Simulation summary

formula; space group; case; functional; remark; result
Y₃Se₂; P-3m1, no. 164; Te_Se defect, on 1 of 14 sublattice sites; r2SCAN+SOC; doubtful: it includes the strain energy of another functional's geometry; energy of substitution 1.23 eV
ordered In₀.₅Ga₀.₅S₀.₂₅Se₀.₇₅; P3m1, no. 156; -; rVV10; -; "lattice constant a 3.929 Å; c-axis length 32.78 Å"
CoCuO3; R-3; Fe substituting for Co, 1 in 8; HISS; -; maximum spin magnetic moment on a single atom 1.139 μB
Sc₃PdAg₃O₈; C2/m, no. 12; Hg_Ag defect (site 2 of 2), on 1 of 6 sublattice sites; MACE-MPA-0 (machine-learned potential); -; energy of substitution 0.08 eV